Relaxed structures from a DFT study of C on As's site at the Ga core of the Frank partial of vacancy type in GaAs (F-43m)

They can include metastable forms and reference structures, such as a clean host or a free molecule. Learned potentials proposed many of the starting structures, and made any amorphous part.

The defect in the dipole's cell (As307CGa308, charge -1), relaxed in r2SCAN:
616
Lattice="21.3215 -21.2769 -1.8854 20.0624 21.2769 1.9412 0 0 16.0337" pbc="T T T"
As 23.965 -11.876 0.05
Ga 26.284 -11.039 0.029
As 26.293 -8.583 0.033
Ga 28.542 -7.612 0.014
As 33.062 -7.415 0.042
Ga 7.866 -6.644 0.043
As 28.521 -5.206 0.025
Ga 24.015 -4.542 0.042
As 7.915 -4.173 0.031
Ga 10.278 -3.618 -0.032
Ga 3.348 -2.958 0.03
As 24.114 -2.109 0.039
Ga 29.59 -1.693 0.011
Ga 26.387 -1.236 0.037
As 3.489 -0.472 0.041
As 19.101 -18.36 0.09
Ga 21.478 -17.585 0.093
As 21.575 -15.122 0.072
Ga 23.931 -14.34 0.06
Ga 16.944 -14.102 0.077
As 17.001 -11.636 0.07
Ga 19.344 -10.949 0.065
Ga 12.43 -10.408 0.077
As 19.38 -8.498 0.062
As 12.445 -7.951 0.089
Ga 21.702 -7.753 0.052
Ga 14.814 -7.391 0.059
Ga 35.248 -6.173 0.085
As 21.713 -5.307 0.053
As 14.848 -4.958 0.061
Ga 17.194 -4.326 0.066
Ga 30.571 -3.887 0.07
As 35.246 -3.626 0.109
Ga 37.624 -2.827 0.057
As 17.248 -1.906 0.088
Ga 19.564 -1.17 0.068
Ga 12.703 -0.593 0.094
As 37.63 -0.341 0.09
As 30.638 0.477 0.093
Ga 14.96 2.123 0.216
Ga 35.178 0.398 0.345
As 12.604 1.74 0.868
Ga 9.469 7.579 1.788
As 7.357 6.187 1.939
As 14.09 7.666 1.925
As 9.531 10.039 1.878
Ga 11.677 11.367 1.919
Ga 27.455 -14.285 2.035
As 27.474 -11.783 2.04
Ga 29.686 -10.602 2.015
As 29.781 -8.137 2.031
Ga 25.151 -7.767 2.04
Ga 31.902 -6.679 2.04
As 25.156 -5.316 2.042
Ga 27.417 -4.385 2.026
As 31.985 -4.146 2.039
As 4.503 -3.837 2.032
Ga 6.892 -3.168 2.034
Ga 34.13 -2.389 2.044
As 27.752 -1.961 2.03
Ga 23.004 -1.251 2.048
As 7.169 -0.653 2.023
C 34.136 -0.244 2.04
Ga 4.805 0.316 2.021
Ga 32.283 0.751 2.032
As 23.004 1.177 2.044
Ga 25.319 1.942 2.032
As 4.964 2.818 2.01
As 32.206 3.355 2.021
Ga 7.371 3.609 2.017
Ga 34.54 4.06 2.023
As 25.311 4.351 2.023
As 18.539 4.529 2.043
Ga 27.66 4.913 2.019
Ga 20.83 5.304 2.026
As 34.651 6.536 2.012
As 27.732 7.35 2.004
As 20.847 7.744 1.992
Ga 30.115 7.844 2.007
Ga 23.163 8.478 1.996
Ga 16.334 8.6 1.963
As 30.127 10.307 1.998
As 23.188 10.922 1.982
As 16.301 11.043 1.952
Ga 25.53 11.599 1.988
Ga 18.611 11.875 1.965
As 25.563 14.049 1.977
As 18.632 14.329 1.955
Ga 20.973 15.106 1.965
As 21.041 17.565 1.958
As 22.673 -18.41 2.101
Ga 17.898 -17.523 2.078
As 25.113 -15.148 2.066
As 18.049 -15.033 2.076
Ga 20.408 -14.289 2.076
As 20.473 -11.822 2.067
As 13.544 -11.339 2.073
Ga 22.809 -11.049 2.056
Ga 15.897 -10.72 2.073
As 22.84 -8.589 2.053
As 15.922 -8.268 2.074
As 8.96 -7.573 2.054
Ga 18.269 -7.622 2.067
Ga 11.309 -6.966 2.064
As 18.297 -5.185 2.071
As 11.324 -4.48 2.07
Ga 20.612 -4.452 2.06
Ga 13.733 -4.113 2.067
As 20.694 -2.015 2.061
As 13.708 -1.717 2.075
Ga 16.086 -1.072 2.081
Ga 38.936 0.433 2.052
As 16.261 1.32 2.092
Ga 18.529 2.098 2.062
Ga 13.994 5.271 2.127
As 11.569 4.753 2.537
As 12.747 1.502 3.386
Ga 35.176 0.401 3.734
As 10.847 6.893 3.663
Ga 12.892 8.295 3.905
As 12.887 10.73 3.923
As 15.14 14.281 3.943
As 17.494 17.608 3.948
As 19.963 20.873 3.949
Ga 26.272 -11.039 4.044
As 26.284 -8.58 4.046
As 12.447 -7.94 4.046
Ga 28.517 -7.58 4.02
As 33.068 -7.427 4.031
Ga 35.25 -6.174 4.023
As 28.508 -5.184 4.034
Ga 24.018 -4.544 4.048
Ga 30.57 -3.886 4.005
As 35.246 -3.626 3.988
Ga 3.349 -2.961 4.029
Ga 29.588 -1.692 4.039
Ga 26.389 -1.242 4.029
As 3.494 -0.477 4.001
As 37.628 -0.339 4.012
Ga 1.15 0.393 3.995
As 30.639 0.477 3.968
As 26.434 1.141 4.039
Ga 21.873 2.017 4.048
Ga 15.045 2.117 4.028
As 8.553 2.615 4.046
As 35.586 2.983 3.986
Ga 3.741 3.651 3.996
As 28.759 4.1 4.033
Ga 31.159 4.419 4.008
As 21.92 4.452 4.036
Ga 24.23 5.187 4.04
Ga 17.433 5.355 4.046
As 31.22 6.898 4.008
Ga 33.574 7.477 4.02
As 24.276 7.618 4
As 17.437 7.79 3.987
Ga 26.618 8.266 3.986
Ga 19.736 8.59 3.998
As 26.645 10.702 3.986
As 19.747 11.039 3.975
Ga 29.02 11.241 3.999
Ga 15.123 11.8 3.952
Ga 22.075 11.797 3.983
As 22.118 14.254 3.973
Ga 24.472 14.966 3.983
Ga 17.463 15.146 3.956
Ga 19.862 18.397 3.958
As 19.088 -18.347 4.091
Ga 21.477 -17.59 4.102
As 21.572 -15.125 4.083
Ga 23.928 -14.345 4.073
Ga 16.936 -14.119 4.076
As 23.957 -11.879 4.063
As 16.997 -11.65 4.073
Ga 19.342 -10.955 4.071
Ga 12.437 -10.397 4.061
As 19.379 -8.503 4.069
Ga 21.702 -7.756 4.059
Ga 14.812 -7.372 4.084
Ga 7.859 -6.641 4.059
As 21.715 -5.31 4.061
As 14.839 -4.933 4.094
Ga 17.19 -4.323 4.076
As 7.9 -4.166 4.063
Ga 37.623 -2.825 4.06
As 24.115 -2.111 4.053
As 17.248 -1.903 4.066
Ga 19.564 -1.165 4.056
Ga 12.708 -0.784 4.135
Ga 8.243 0.112 4.148
As 19.57 1.267 4.091
As 15.171 4.512 4.087
Ga 10.268 -3.643 4.177
Ga 11.028 3.096 4.25
As 10.351 -1.222 4.817
Ga 28.682 1.793 4.755
Ga 9.553 7.34 5.787
As 9.597 9.89 5.83
As 7.345 6.15 5.9
As 13.991 7.536 5.938
Ga 11.677 11.346 5.917
Ga 27.488 -14.309 6.047
As 27.487 -11.803 6.035
Ga 29.715 -10.659 5.957
As 29.777 -8.183 6
Ga 31.892 -6.759 6.037
Ga 27.422 -4.377 6.042
As 31.888 -4.255 6.036
As 4.466 -3.852 6.042
Ga 34.072 -2.923 6.039
As 27.754 -1.95 6.046
As 34.134 -0.338 5.966
Ga 4.658 0.337 6.03
Ga 38.9 0.452 6.026
Ga 31.937 0.83 6.028
As 22.963 1.167 6.046
Ga 25.25 1.905 6.029
As 4.947 2.82 5.999
As 32.154 3.382 6.031
Ga 7.371 3.602 6.018
Ga 34.527 3.98 5.999
As 25.353 4.336 6.024
Ga 27.688 5.041 6.016
Ga 20.814 5.293 6.042
As 34.647 6.483 6.016
As 27.718 7.442 6.008
As 20.859 7.736 5.999
Ga 30.117 7.86 6.004
Ga 16.247 8.532 5.98
Ga 23.174 8.478 6.003
As 30.135 10.32 6.004
As 23.19 10.92 5.99
As 16.276 10.997 5.959
Ga 25.535 11.579 5.997
Ga 18.589 11.852 5.975
As 25.562 14.034 5.991
As 18.622 14.313 5.963
Ga 20.965 15.098 5.973
As 21.039 17.559 5.963
As 22.679 -18.408 6.111
Ga 17.925 -17.498 6.096
As 25.13 -15.15 6.074
As 18.053 -15.016 6.087
Ga 20.412 -14.281 6.085
As 20.473 -11.816 6.077
As 13.537 -11.329 6.075
Ga 22.808 -11.043 6.067
Ga 15.896 -10.736 6.078
As 22.84 -8.584 6.064
As 15.923 -8.289 6.076
Ga 25.15 -7.761 6.05
As 8.973 -7.582 6.06
Ga 18.267 -7.629 6.074
Ga 11.358 -7.095 6.078
As 25.159 -5.31 6.052
As 18.292 -5.193 6.077
As 11.41 -4.666 6.085
Ga 20.606 -4.459 6.065
Ga 13.746 -4.011 6.101
Ga 6.833 -3.17 6.065
As 20.666 -2.023 6.067
As 13.857 -1.565 6.142
Ga 22.981 -1.261 6.052
Ga 16.207 -1.03 6.088
As 6.919 -0.638 6.084
As 16.062 1.374 6.134
Ga 18.397 2.113 6.08
As 18.511 4.541 6.07
Ga 13.898 5.087 6.073
As 12.109 3.441 6.384
Ga 28.646 1.805 7.243
As 10.381 -1.186 7.344
As 10.702 6.872 7.842
Ga 12.826 8.221 7.931
As 12.867 10.686 7.927
Ga 15.098 11.797 7.944
As 15.118 14.291 7.925
As 17.497 17.611 7.948
As 19.957 20.885 7.943
Ga 26.285 -11.041 8.045
As 26.292 -8.584 8.049
Ga 28.541 -7.616 8.021
As 33.067 -7.445 8.047
As 28.515 -5.209 8.039
As 7.914 -4.174 8.049
Ga 30.561 -3.887 8.046
Ga 10.278 -3.618 7.985
Ga 3.346 -2.957 8.046
Ga 26.373 -1.231 8.031
Ga 8.327 0.208 7.964
Ga 1.134 0.397 8.025
As 30.55 0.48 8.038
Ga 35.354 0.506 8.016
As 26.424 1.15 8.025
As 8.582 2.824 8.045
As 35.61 3.037 8.027
Ga 3.758 3.65 8.003
As 28.745 4.101 8.004
As 21.93 4.449 8.04
Ga 31.134 4.465 8.01
Ga 24.238 5.184 8.013
As 31.214 6.926 8.016
Ga 33.576 7.475 8.017
As 24.275 7.616 8.013
As 17.445 7.79 7.981
Ga 26.619 8.258 8.032
Ga 19.742 8.587 7.992
As 26.642 10.695 8.012
As 19.747 11.035 7.98
Ga 29.015 11.236 8.007
Ga 22.073 11.792 7.991
As 22.109 14.246 7.981
Ga 24.459 14.955 7.988
Ga 17.451 15.143 7.958
Ga 19.867 18.407 7.962
As 19.095 -18.344 8.107
Ga 21.481 -17.584 8.11
As 21.576 -15.12 8.089
Ga 23.933 -14.34 8.076
Ga 16.943 -14.11 8.094
As 23.966 -11.876 8.066
As 16.999 -11.642 8.087
Ga 19.343 -10.952 8.081
Ga 12.433 -10.416 8.094
As 19.378 -8.5 8.079
As 12.447 -7.957 8.106
Ga 21.701 -7.755 8.069
Ga 14.814 -7.393 8.076
Ga 7.865 -6.647 8.06
Ga 35.268 -6.242 8.064
As 21.712 -5.309 8.069
As 14.848 -4.96 8.078
Ga 24.015 -4.544 8.056
Ga 17.194 -4.327 8.084
As 35.27 -3.722 8.06
Ga 37.63 -2.851 8.068
As 24.107 -2.11 8.055
As 17.249 -1.906 8.106
Ga 29.545 -1.708 8.057
Ga 19.564 -1.17 8.085
Ga 12.704 -0.593 8.112
As 3.479 -0.471 8.055
As 37.701 -0.358 8.059
As 19.58 1.262 8.054
Ga 21.883 2.014 8.054
As 15.113 4.528 8.116
Ga 17.389 5.358 8.079
Ga 14.96 2.123 8.233
Ga 10.728 4.365 8.159
As 12.605 1.74 8.887
Ga 9.469 7.574 9.803
As 14.088 7.668 9.937
As 9.531 10.032 9.892
Ga 11.682 11.346 9.927
Ga 29.685 -10.619 10.031
As 29.761 -8.158 10.048
Ga 27.415 -4.389 10.043
As 4.501 -3.836 10.049
As 27.726 -1.958 10.046
As 7.161 -0.652 10.04
Ga 4.794 0.317 10.038
Ga 31.882 0.983 10.047
Ga 25.325 1.946 10.049
As 4.96 2.818 10.027
As 32.156 3.467 10.038
Ga 7.369 3.608 10.034
Ga 34.541 4.014 10.04
As 25.31 4.353 10.04
Ga 27.661 4.903 10.037
Ga 20.832 5.304 10.043
As 7.355 6.185 9.955
As 34.651 6.505 10.029
As 27.733 7.342 10.022
As 20.847 7.744 10.01
Ga 30.11 7.852 10.024
Ga 23.164 8.476 10.014
Ga 16.331 8.604 9.974
As 30.126 10.311 10.016
As 23.188 10.921 10
As 16.296 11.049 9.957
Ga 25.53 11.596 10.006
Ga 18.607 11.875 9.978
As 25.562 14.046 9.995
As 18.628 14.33 9.967
Ga 20.97 15.108 9.98
As 21.038 17.568 9.973
As 22.667 -18.409 10.122
Ga 17.927 -17.499 10.116
As 25.112 -15.149 10.084
As 18.056 -15.018 10.1
Ga 20.416 -14.282 10.095
Ga 27.454 -14.289 10.052
As 20.476 -11.817 10.085
As 27.471 -11.788 10.057
As 13.547 -11.349 10.09
Ga 22.811 -11.047 10.073
Ga 15.897 -10.723 10.092
As 22.841 -8.588 10.07
As 15.922 -8.27 10.091
Ga 25.152 -7.768 10.056
As 8.96 -7.575 10.072
Ga 18.269 -7.624 10.084
Ga 11.309 -6.967 10.079
Ga 31.894 -6.776 10.057
As 25.154 -5.317 10.058
As 18.297 -5.185 10.088
As 11.325 -4.482 10.086
Ga 20.612 -4.453 10.077
As 31.89 -4.27 10.057
Ga 13.734 -4.114 10.083
Ga 6.89 -3.168 10.05
Ga 34.055 -2.924 10.063
As 20.693 -2.015 10.078
As 13.709 -1.717 10.092
Ga 23.002 -1.251 10.065
Ga 16.087 -1.071 10.098
As 34.075 -0.303 10.057
Ga 38.935 0.454 10.068
As 23.01 1.177 10.061
As 16.263 1.322 10.109
Ga 18.532 2.099 10.079
As 18.54 4.531 10.061
Ga 13.994 5.273 10.141
As 11.57 4.751 10.551
As 12.748 1.503 11.403
As 10.847 6.889 11.68
Ga 12.893 8.29 11.922
As 12.887 10.722 11.94
Ga 28.516 -7.583 12.046
Ga 3.347 -2.96 12.046
Ga 29.544 -1.706 12.029
As 3.484 -0.475 12.021
Ga 1.136 0.395 12.022
Ga 15.045 2.121 12.044
Ga 3.738 3.649 12.014
As 31.214 6.924 12.036
Ga 33.58 7.461 12.043
As 24.278 7.616 12.019
As 17.432 7.797 12.003
Ga 26.621 8.261 12.006
Ga 19.734 8.592 12.014
As 26.645 10.698 12.004
As 19.743 11.041 11.992
Ga 29.02 11.238 12.019
Ga 15.126 11.788 11.968
Ga 22.072 11.798 12
As 15.14 14.263 11.96
As 22.114 14.256 11.989
Ga 24.469 14.967 12
Ga 17.46 15.136 11.973
As 17.495 17.603 11.965
Ga 19.862 18.4 11.974
As 19.955 20.877 11.965
As 19.088 -18.347 12.129
Ga 21.477 -17.59 12.128
As 21.572 -15.125 12.103
Ga 23.928 -14.345 12.092
Ga 16.936 -14.119 12.105
As 23.958 -11.879 12.08
As 16.998 -11.65 12.093
Ga 19.342 -10.955 12.09
Ga 26.272 -11.041 12.063
Ga 12.437 -10.396 12.075
As 26.282 -8.581 12.064
As 19.379 -8.503 12.087
As 12.448 -7.94 12.061
Ga 21.703 -7.757 12.077
As 33.072 -7.458 12.061
Ga 14.813 -7.372 12.101
Ga 7.858 -6.641 12.075
Ga 35.27 -6.244 12.077
As 21.715 -5.311 12.078
As 28.501 -5.186 12.054
As 14.84 -4.933 12.11
Ga 24.019 -4.546 12.068
Ga 17.191 -4.323 12.093
As 7.9 -4.166 12.079
Ga 30.559 -3.884 12.063
As 35.27 -3.723 12.072
Ga 37.63 -2.85 12.083
As 24.108 -2.112 12.071
As 17.249 -1.902 12.083
Ga 19.564 -1.164 12.073
Ga 26.377 -1.236 12.069
As 37.7 -0.356 12.076
As 30.552 0.48 12.056
Ga 35.353 0.508 12.098
As 26.423 1.146 12.071
As 19.574 1.268 12.109
Ga 21.879 2.016 12.068
As 8.552 2.614 12.062
As 35.61 3.04 12.06
As 28.746 4.094 12.068
As 15.169 4.516 12.103
As 21.922 4.452 12.055
Ga 31.133 4.464 12.062
Ga 24.233 5.185 12.062
Ga 17.431 5.361 12.062
Ga 10.268 -3.643 12.192
Ga 12.708 -0.784 12.151
Ga 8.242 0.112 12.163
Ga 11.028 3.096 12.266
As 10.351 -1.222 12.83
Ga 28.645 1.803 12.846
Ga 9.555 7.334 13.805
As 9.597 9.882 13.85
As 7.345 6.148 13.918
Ga 11.683 11.324 13.943
Ga 29.715 -10.659 13.975
As 29.776 -8.183 14.023
Ga 4.658 0.337 14.047
As 4.947 2.82 14.016
As 32.154 3.382 14.045
Ga 7.371 3.601 14.034
As 27.719 7.442 14.033
As 13.989 7.539 13.959
As 20.858 7.737 14.014
Ga 30.117 7.86 14.043
Ga 16.244 8.536 14.002
Ga 23.172 8.478 14.02
As 30.135 10.32 14.027
As 23.188 10.921 14.005
As 16.271 11.003 13.988
Ga 25.535 11.579 14.013
Ga 18.586 11.853 13.994
As 25.561 14.034 14.006
As 18.618 14.315 13.985
Ga 20.962 15.1 13.991
As 21.036 17.562 13.981
As 22.684 -18.409 14.132
Ga 17.896 -17.522 14.134
As 25.131 -15.149 14.093
As 18.046 -15.031 14.11
Ga 20.404 -14.288 14.104
Ga 27.489 -14.309 14.065
As 20.471 -11.821 14.095
As 27.487 -11.803 14.054
As 13.534 -11.318 14.092
Ga 22.805 -11.046 14.084
Ga 15.895 -10.733 14.096
As 22.839 -8.586 14.082
As 15.923 -8.286 14.093
Ga 25.15 -7.762 14.07
As 8.973 -7.58 14.077
Ga 18.267 -7.628 14.091
Ga 11.358 -7.094 14.093
Ga 31.892 -6.759 14.055
As 25.159 -5.311 14.072
As 18.293 -5.191 14.094
As 11.41 -4.665 14.1
Ga 20.607 -4.458 14.083
Ga 27.422 -4.377 14.066
As 31.888 -4.255 14.072
Ga 13.746 -4.01 14.117
As 4.466 -3.851 14.058
Ga 6.833 -3.169 14.08
Ga 34.072 -2.923 14.086
As 20.666 -2.023 14.085
As 27.754 -1.95 14.062
Ga 22.981 -1.261 14.075
Ga 16.207 -1.029 14.104
As 6.919 -0.638 14.1
As 34.134 -0.338 14.147
Ga 38.9 0.452 14.109
Ga 31.937 0.83 14.068
As 22.964 1.167 14.072
As 16.062 1.375 14.149
Ga 25.25 1.906 14.066
Ga 18.396 2.115 14.095
Ga 34.528 3.98 14.087
As 25.353 4.336 14.05
As 18.509 4.543 14.085
Ga 27.689 5.041 14.051
Ga 13.897 5.089 14.091
Ga 20.813 5.294 14.059
As 34.647 6.483 14.052
As 13.857 -1.565 14.158
As 12.108 3.442 14.401
Ga 28.682 1.795 15.335
As 10.381 -1.186 15.358
As 10.703 6.873 15.862
Ga 8.33 0.208 15.98
Ga 3.76 3.65 16.022
As 28.759 4.106 16.039
Ga 24.235 5.186 16.035
As 31.22 6.9 16.044
Ga 33.57 7.491 16.039
As 24.273 7.618 16.03
As 17.445 7.79 15.999
Ga 12.826 8.221 15.957
Ga 19.742 8.588 16.009
As 12.867 10.686 15.96
As 26.641 10.699 16.029
As 19.747 11.035 15.998
Ga 29.014 11.238 16.027
Ga 15.098 11.797 15.986
Ga 22.073 11.792 16.006
As 22.109 14.247 15.997
As 15.118 14.291 15.994
Ga 24.459 14.955 16.003
Ga 17.451 15.143 15.986
As 17.497 17.61 15.979
Ga 19.867 18.407 15.985
As 19.957 20.885 15.986
Ga 1.148 0.394 16.053
As 26.435 1.145 16.057
As 19.575 1.262 16.07
Ga 21.877 2.015 16.074
As 8.583 2.824 16.062
As 35.586 2.979 16.1
Ga 31.16 4.42 16.065
As 15.112 4.528 16.134
As 21.927 4.45 16.057
Ga 17.388 5.358 16.096
Ga 26.616 8.263 16.051
Ga 10.728 4.365 16.178
